MgMnAlO4 (Imma, No. 74) was studied in HSE06, where its theoretical band gap equals 2.57 eV.
Ni24Ge8C (P4/mmm, No. 123) (NM calculation) was studied in r2SCAN, where its theoretical band gap equals 0.00 eV.
Within HSE06, YU2O7 (I4, No. 79) is found to have a theoretical band gap of 2.50 eV.
Within HSE06, InGa2AlO6 (C2/c) is found to have a theoretical band gap of 3.89 eV.
Within r2SCAN+rVV10, rock-salt LaSb (Fm-3m) (no spin) is found to have a theoretical band gap of 0.00 eV. In experiments on LaSb (NaCl type, Fm-3m), the band gap is 0 eV (a metal, no gap).
Within HSE06+D3, Pb23MgO24 (Amm2, No. 38) is found to have a theoretical band gap of 1.88 eV.
Within HSE06, Zn3In2Te6 (R3) is found to have a theoretical band gap of 1.56 eV.
PtS2 (P-3m1, No. 164) was studied in HSE06, where its theoretical band gap equals 2.36 eV. Experimentally, PtS2 (phase not stated) has a band gap of 1.03 eV (indirect).